Computed values

[HSE06] BaAuCdGe₂ in I4̄m2: density of states N(E) averaged over approximately EF ± 0.2 eV = 0.233 states/eV per atom
[LDA] C11b Cr2Al in I4/mmm: calculated Eg = 0.00 eV
[DD-RSH-CAM] RbBeP in P6̄m2, with the lattice vectors of RbBeAs: calculated Eg = 2.00 eV
[LDA] cadmium diarsenide in I4₁22, uniaxial strain ∥ [001]: +0.8% (remark: without LO-TO splitting): highest phonon wavenumber at q = 0 (without LO–TO splitting) = 257 cm^-1
[PBEsol] WRu₂Si in P4/mmm: stiffness matrix element C13 = 238.6 GPa, stiffness matrix element C33 = 448.7 GPa, stiffness matrix element C44 = 164.0 GPa, intraband plasma frequency ωp (isotropic average) = 6.243 eV, intraband plasma energy for polarisation parallel to the basal plane = 7.039 eV, ħω_p,c = 4.223 eV
[LDA] NaCl-type scandium monosulphide, uniaxial strain ∥ [110]: +2.4% (remark: without LO-TO splitting): highest phonon wavenumber at q = 0 (without LO–TO splitting) = 344 cm^-1
[r2SCAN+D3(BJ)-ATM] ordered LiIn₀.₅Ga₀.₅Se₂ in I4̄: conduction-band effective mass = 0.26 mₑ
[HISS] ordered Ba₀.₅Ca₀.₅AgP in P3̄m1: calculated lowest direct band-gap energy E_dir = 1.400 eV, mh* (harmonic average over directions) = 0.152 mₑ